spinel MnCr2S4 in Fd-3m by r2SCAN → ΔEf -1.11 eV/atom